Task: estimate the r²SCAN+U result for NiTeO4 (space group Pnc2).
Answer: magnetization M 0.00 μ_B/atom

Q: What does r²SCAN+DMFT at 600 K with a fixed double counting give for tetragonal Co<sub>2</sub>RhZn<sub>2</sub> (space group I4/mmm) (double counting: fixed, bands: r2scan, kelvin: 600)?
A: The minimum of the magnetic-ion character at the VBM and at the CBM (DMFT, 0 if gapless or if the gap is set by a wide band) is 0.00 %.

Q: What does r2SCAN give for NaNbO3 (space group I41)?
A: The clamped-ion permittivity ε<sub>∞</sub> computed with the r2SCAN functional is 3.32.

Task: estimate the r2SCAN result for moganite-type aluminum phosphate (space group P2/c).
Answer: B<sub>0</sub> 23 GPa
Experiment gives AlPO4 (berlinite, P3121) a bulk modulus of 36 GPa (single crystal, isothermal, pressure derivative assumed 4, static compression).

Q: What does r²SCAN+rVV10 give for B5AsN4 (space group P1) (no spin)?
A: The formation energy per atom is -1.06 eV/atom.

Task: estimate the r²SCAN+rVV10 result for SnSiF (space group C2/m).
Answer: magnetization M 0.00 μ_B/atom

Task: estimate the r²SCAN+U result for Ga2SnVO6 (space group R3).
Answer: B<sub>0</sub> 204 GPa

Task: estimate the the RPA on formation and cohesion (on r²SCAN's orbitals) result for tetragonal RbBaHgSb (space group P4/nmm).
Answer: RPA formation energy -0.76 eV/atom

Q: What does r²SCAN+rVV10 give for triclinic ZnAlPO (space group P1)?
A: The formation energy per atom is -1.53 eV/atom.

Task: estimate the PBEsol result for monoclinic WNi<sub>2</sub>B<sub>2</sub> (space group C2/m).
Answer: formation energy per atom -0.34 eV/atom

Q: What does r²SCAN+U give for CaNiIn2O5 (space group P2/m)?
A: The max. atomic moment is 1.66 μ_B, the magnetization is 0.00 T and the E(lowest non-FM order) − E(FM) is -68 meV per magnetic atom.

Q: What does r²SCAN+U give for triclinic Fe<sub>8</sub>Ti<sub>3</sub>O<sub>16</sub> (space group P-1)?
A: The magnetization M is 0.59 μ_B/atom.

Task: estimate the r²SCAN+rVV10 result for orthorhombic Ac<sub>2</sub>O<sub>2</sub>Se (space group Pnma).
Answer: formation energy per atom -3.35 eV/atom

Q: What does r2SCAN give for LiInF4 (space group P2/c)?
A: The magnetization M is 0.00 μ_B/atom.

Q: What does r2SCAN give for Na2Mg6(CO3)7 (space group P-3c1) (species: CO2, start: crystal) (remark: the crystal is unstable)?
A: The decomposition energy per CO<sub>2</sub> released is 1.15 eV per molecule.

Task: estimate the HSE06 result for rhombohedral Mo<sub>2</sub>O<sub>3</sub> (molybdenum(III) oxide) (space group R-3c).
Answer: formation energy per atom -1.70 eV/atom

Q: What does r²SCAN+U give for Cu6CoMo4O16 (space group F-43m)?
A: The computed band-gap energy is 2.40 eV.

Task: estimate the derived from diffusion Monte Carlo on cohesion (with LDA's fixed nodes) and from the RPA on formation and cohesion (on r²SCAN's orbitals) result for rhombohedral P<sub>3</sub>O<sub>6</sub>F<sub>3</sub> (space group R3m).
Answer: RPA underbinding in the cohesive energy 0.28 eV/atom

Q: What does HSE06 give for tetragonal MgCdGe<sub>2</sub>P<sub>4</sub> (space group I-4)?
A: The computed band-gap energy is 2.19 eV.

Task: estimate the r²SCAN+rVV10 result for trigonal Y<sub>2</sub>NiSnSe<sub>6</sub> (space group P-31m).
Answer: formation energy per atom -1.09 eV/atom

Task: estimate the r²SCAN+rVV10 result for Be3Sb2P4 (space group P21/c).
Answer: mean atomic volume 19.3 Å^3/atom

Q: What does r2SCAN give for the (11-23) facet of rhombohedral MnSnO<sub>3</sub> (manganese metastannate) (space group R3c)?
A: The specific surface energy is 1.02 J m-2.

Task: estimate the r²SCAN+U+rVV10 result for orthorhombic BiFe<sub>3</sub>O<sub>6</sub> (space group Pna2<sub>1</sub>).
Answer: magnetization M 0.00 μ_B/atom

Task: estimate the r²SCAN+rVV10 result for orthorhombic MoPNSe<sub>3</sub> (space group Pmma).
Answer: calculated density 4.47 g/cm³, energy relative to competing phases 327 meV/atom, cohesive energy 3.93 eV/atom and density of states at the Fermi level 0.25 per eV per atom